DFT results

| Formula | Symmetry | Case | Method | Remark | Result |
|---|---|---|---|---|---|
| gallium nitride (GaN) | - | (N_i–Al_Ga) defect complex, charge +1, Cs symmetry, local vibrational mode: the 4th highest of 6, shared by the defect's Al and N, in a phonon gap | DFT-r2SCAN | its lab check passed, but had no case like this | ν_harm 428 cm-1; localised-mode wavenumber in the harmonic approximation for ¹⁵N rather than ¹⁴N on the defect's N site 423 cm-1; vibrational frequency in the harmonic approximation with an N at 1.27 Å from the defect's N labeled as ¹⁵N rather than ¹⁴N 424 cm-1 |
| bare Ir(111) | - | band of the antisymmetric C-H stretch of CH2 bonded to C and Ir (one mode per cell) at the reacting site after the step ZnEt* → Zn* + Et* (earlier: ZnEt2 dissociates at its bond to Et), 1.0 nm² cell | DFT-PBEsol | such values missed their lab check in r2SCAN+rVV10; the product may have lower forms | ν̃_harm 2992 cm-1 |
| amorphous InGaZnO4 with a surface OH density of 6.9 nm⁻² | - | band of the C-C stretch of CH3 bonded to C (mixed with the rock of CH3 bonded to C; skeletal bend at C bonded to three C and N; the highest in wavenumber of 3 such; 2 modes per cell) at the reacting site before the step O-H* + O-SiH2(NHtBu)* → (O)2SiH2* + tBuNH2 (earlier: SiH2(NHtBu)2 binds at O-H and loses NHtBu as tBuNH2), computational cell 1.2 nm² in area | r2SCAN+rVV10 | such values missed their lab check in r2SCAN+rVV10; one small patch, and a learned potential made the glass | intensity-weighted band center in the harmonic approximation 1242 cm-1 |
| amorphous Si3N4 with 4.3 NH2 and 4.3 NH per nm² | - | band of the antisymmetric N-C stretch of CH3 bonded to N (mixed with the rock of CH3 bonded to N; the lower in wavenumber of 2 such; one mode per cell) at the reacting site after the step N-H* + Hf(NMe2)4 → N-Hf(NMe2)3* + HNMe2, 1.2 nm² cell | DFT-PBEsol | such values missed their lab check in r2SCAN+rVV10; one small patch, and a learned potential made the glass; the product may have lower forms | ν̃_harm 1015 cm-1 |
| (0001)-oriented α-Al2O3 with a bare surface | - | band of the rock of CH3 bonded to N (mixed with the antisymmetric deformation of CH3 bonded to N; the highest in wavenumber of 4 such; one mode per cell) at the reacting site after the step SiMe2(NMe2)2 → SiMe2(NMe2)* + NMe2*, computational cell 1.4 nm² in area | r2SCAN+rVV10 | such values missed their lab check in r2SCAN+rVV10; other bonds also changed, which the equation doesn't show; the product may have lower forms | ν̃_harm 1283 cm-1 |
| hexagonal lanthanum oxide | P-3m1, No. 164 | (Sr_La–Si_La) defect complex, charge -2, C1 symmetry, local vibrational mode: the 2nd highest of 2, mainly a stretch of O-Si | HSE06 at r2SCAN's lattice | its lab check passed, but had no case like this; the structure may be metastable in r2SCAN | ν_harm 688 cm-1 |
| Si(110) surface with all other sites capped by H | - | band of the antisymmetric Sn-H stretch of SnH3 bonded to Si (one mode per cell) at the reacting site after the step SnH4(g) → SnH3* + H* (at two bonded surface atoms (bare Si and bare Si)), computational cell 1.3 nm² in area | r2SCAN+rVV10 | the product may have lower forms | ν̃_harm 1898 cm-1; anharmonic wavenumber estimated from a Morse potential 1834 cm-1; vibrational wavenumber in the harmonic approximation with hydrogen exchanged for deuterium 1349 cm-1 |
| α-cristobalite SiO2(101) with 4.9 single silanols per nm² | - | band of the bend of CH bonded to two C and Ru (mixed with the C-C stretch of CH bonded to two C and Ru; the highest in wavenumber of 6 such; 2 modes per cell) at the reacting site before the step O-Ru(C5H5)(CO)2* + H2O → O-Ru(OH)(CO)2* + CpH (earlier: RuCpEt(CO)2 binds at O-H and loses Et as C2H6), 1.6 nm² cell | DFT-PBEsol | such values missed their lab check in r2SCAN+rVV10 | intensity-weighted band center in the harmonic approximation 1408 cm-1 |
| C | Fd-3m | interstitial N, charge -1, C2v symmetry, local vibrational mode: the 2nd highest of 2 | DFT-r2SCAN | - | ν_harm 1490 cm-1; localised-mode wavenumber in the harmonic approximation for ¹⁵N rather than ¹⁴N on the defect's N site 1463 cm-1 |
| rhombohedral perovskite lanthanum aluminate | - | (Sr_La–N_O) defect complex, charge +2, C1 symmetry, local vibrational mode: the highest of 3 found about its light atoms | DFT-r2SCAN | its lab check passed, but had no case like this | ν_harm 917 cm-1; localised-mode wavenumber in the harmonic approximation for ¹⁵N rather than ¹⁴N on the defect's N site 906 cm-1 |
| zinc-blende Si0.5Ge0.5 | F-43m, No. 216 | (O_i–Sb_Si) defect complex, an ordered alloy, charge -1, Cs symmetry, local vibrational mode: the 2nd highest of 8 | DFT-r2SCAN | - | ν_harm 542 cm-1; harmonic vibrational frequency (64-site supercell, single k-point) 545 cm-1; harmonic frequency ω with the defect oxygen atom labeled as ¹⁸O instead of ¹⁶O 525 cm-1 |
| bare Rh(111) surface | - | band of the symmetric C-H stretch of CH2 bonded to C and Zn (mixed with the antisymmetric C-H stretch of CH3 bonded to C; one mode per cell) at the reacting site after the step ZnEt2 → ZnEt* + Et*, computational cell 1.0 nm² in area | rev-vdW-DF2 | such values missed their lab check in r2SCAN+rVV10; the product may have lower forms | ν̃_harm 2939 cm-1 |
| clean Si0.25Ge0.75(001)-2×1 | - | band of the scissor of PH2 bonded to Si (one mode per cell) at the reacting site after the step PH3(g) → PH2* + H* (at the two atoms of one dimer (bare Si and bare Si)), 2.5 nm² cell | DFT-PBEsol | the product may have lower forms | ν̃_harm 1025 cm-1 |
| Ru(0001) covered by a quarter monolayer of hcp-hollow O in a (2×2) structure | - | band of the symmetric Ru-O stretch of O bonded to three Ru and Ti (the higher in wavenumber of 2 such; one mode per cell) at the reacting site after the step TiCl4 → TiCl3* + Cl*, computational cell 1.0 nm² in area | DFT-PBEsol | such values missed their lab check in r2SCAN+rVV10; the product may have lower forms | ν̃_harm 380 cm-1 |
| bare Mo(110) surface | - | band of the Pt-C stretch of CH3 bonded to Pt (mixed with the Pt-C stretch of CH3 bonded to two Mo and Pt; one mode per cell) at the reacting site after the step Pt(MeCp)Me3 → Pt(MeCp)Me2* + Me*, computational cell 1.1 nm² in area | r2SCAN+rVV10 | such values missed their lab check in r2SCAN+rVV10; other bonds also changed, which the equation doesn't show; the product may have lower forms | ν̃_harm 483 cm-1; vibrational wavenumber in the harmonic approximation with hydrogen exchanged for deuterium 439 cm-1 |
| AlN(0001), with OH on three in four of the top Al atoms and H2O on the rest | - | band of the Al-O stretch of OH2 bonded to Al (mixed with the motion of the slab's own bonds; 3 modes per cell), 1.0 nm² cell | DFT-PBEsol | the slab has an unscreened polarization field | intensity-weighted band center in the harmonic approximation 605 cm-1 |